DFT results

Na2VS2F (C2/m), at 4 GPa
functional: PBEsol+DMFT
largest lasting moment of a d shell in the paramagnet: 1.326 μB
largest instantaneous moment of a d shell: 2.174 μB
mass enhancement of the quasiparticles: 2.483